Simulation summary

crystal	symmetry	system	method	remark	work function φ [eV]
Pt2PdGe4(11-20)	R-3m	thickness t = 9.9 Å	HSE06 hybrid DFT	-	4.72
L12 VPd3(111)	-	thickness t = 8.9 Å	GGA-PBEsol	doubtful: the cell isn't fully relaxed	5.10
W2Ga2Al7(010)	C2/m	thickness t = 8.1 Å	HSE06 hybrid DFT	-	3.99
PdNi4(110)	I4/m	thickness t = 8.0 Å	HSE03	doubtful: the run may have ended in a false, metastable or unconverged electronic or spin state	4.15
V3PtN(100)	C2/m	thickness t = 13.2 Å	r2SCAN+SOC	-	4.91
VMnRuCo(110)	F-43m	thickness t = 8.2 Å	GGA-PBEsol	doubtful	4.79
alpha-ZrSi	Pnma	(110) surface, 6.6 Å film	HSE06 hybrid DFT	-	3.91
InTeS(001)	Cmcm	thickness t = 14.2 Å	HSE06 hybrid DFT	-	5.03
SnTe3	P4/nmm	(100) surface, 11.0 Å film	HSE06 hybrid DFT	doubtful	4.51
Sc3Ru2Pt	-	(101) film, about 12 Å thick ({310} on the underlying cubic axes)	GGA-PBEsol	-	3.44
MgHfIr2(110)	P4/mmm	thickness t = 11.4 Å	r2SCAN meta-GGA	-	4.56
Fe2Pt3	Fdd2	(100) surface, 9.2 Å film	mBEEF	-	5.37
MgPtGa3(100)	I4mm	thickness t = 7.6 Å	WC	-	3.84
LiO3(100)	Imm2	thickness t = 6.8 Å	MS1	-	5.09
WCr2(001)	I4/mmm	thickness t = 8.8 Å	GGA-PBEsol	-	3.96
C54 TiGe2	Fddd	(001) surface, 10.9 Å film	DFT-LDA	-	4.32
Pd5Au4Bi(110)	P4/mmm	thickness t = 9.5 Å	HSE06 hybrid DFT	doubtful	4.93
MgPtPdAl(110)	F-43m	thickness t = 13.1 Å	HSE06 hybrid DFT	-	4.48
RuPtP(110)	F-43m	thickness t = 3.9 Å	GGA-PBEsol	-	5.15
Pu2Ni2Sn	P4/mbm	(100) surface, 3.5 Å film	optPBE-vdW	not the ground state	3.10
YAlC(110)	Cmcm	thickness t = 9.7 Å	r2SCAN+SOC	-	3.17
Au5In(110)	P2/m	thickness t = 11.4 Å	HSE06 hybrid DFT	doubtful: the cells may differ in a second way, such as a distortion that only some of them made, so their differences needn't come from the stated change	4.69
BaAg2Bi2(100)	P4/nmm	thickness t = 4.9 Å	r2SCAN meta-GGA	-	3.39
Sr2CaIr(010)	Pnma	thickness t = 9.7 Å	GGA-PBEsol	doubtful: the k-mesh, or the interpolation on it, may be too coarse	2.60